Calculated properties

ScAgLiAl (F-43m, cubic) was studied in MACE-MPA-0 (machine-learned potential), where its lowest zone-centre optic mode frequency (negative when imaginary) equals 160.5 cm⁻¹.
Experiment gives Ta2O5 (phase not stated) a band gap of 4.0 eV (approximate). Within PBEsol, B-tantalum pentoxide (C2/c, monoclinic) is found to have a theoretical band-gap energy of 3.09 eV.
Ba2Au3In4Ga (P-4m2, tetragonal) (biaxially strained by -0.5% in the (100) plane) was studied in r2SCAN, where its unit-cell parameter c equals 11.09 angstrom, its volumetric mass density equals 8.828 g cm⁻³, its average nearest-neighbor distance ⟨d_NN⟩ equals 2.939 angstrom, its d_min(In–first shell) equals 2.736 angstrom, its longest In–neighbour distance in the first coordination sphere equals 2.822 angstrom and its ε_⊥ (normal to the (100) plane) equals 0.480 %.
Within PBEsol, ordered AlP0.4Sb0.6 (Imm2, orthorhombic) is found to have an effective mass of electrons of 0.35 m₀.